{"compound": "AtO4Sc3", "space_group": "P4/mmm", "method": "PET-MAD-S 1.6 (machine-learned potential)", "lowest optical-branch frequency at the BZ center (negative for an imaginary mode) [cm-1]": 35.55}
{"compound": "Se2SnTe2Zr", "space_group": "P-3m1", "method": "optB88-vdW", "remark": "doubtful: it includes the strain energy of another functional's geometry", "formation enthalpy [eV atom⁻¹]": -0.72}